At the r²SCAN level, CsLiZnS<sub>2</sub> (C2/c, No. 15) shows a mean Cs–neighbor distance (24 nearest neighbors) of 3.933 Å.